Hg2Zn3S5 (Cm), neutral S vacancy (site 3 of 5), 30-atom cell by PBE0@PBE → theoretical largest energy gap near the Fermi level 2.095 eV, theoretical E_gap (HOMO-LUMO) 2.095 eV
MoCrB4 (R-3m, #166), P_B (site 4 of 4), doped with 4.17% phosphorus by DFT-LDA → density of states within about 0.4 eV of the Fermi energy 0.373 states/eV per atom
Te (C2), under -2% of biaxial strain in the (11-20) plane by PBE+D3(BJ) → a 7.316 Å, cell parameter along the b axis 4.389 Å, lattice constant c 5.855 Å
tantalum phosphide (P-6m2, #187), (0001) biaxial strain, ε∥ = -1.2% by DFT (PBE) → density of states within about 0.4 eV of the Fermi energy 0.168 states/eV per atom
Pt2GeSi (Pmma, #51), (100)-oriented surface, film thickness 7.5 Å by DFT (r2SCAN) → E_surf 0.72 J/m^2
RbBaI3 (Pnma) by DFT (PBEsol) → cell volume per atom 45.2 Å3/atom
HfWO4 (P-1, #2), (100)-oriented surface, film thickness 15.0 Å by DFT (PBE) → E_surf 1.64 J/m^2
scheelite-type lead tungstate by DFT (PBE) → a 5.545 Å, lattice constant c 12.24 Å, mass per unit volume 8.029 g cm⁻³, average distance from each atom to its closest neighbor 1.949 Å, shortest nearest-neighbor distance 1.808 Å [measured: a = 5.44, c = 12.01 Å (tetragonal), density 8.52 g/cm³]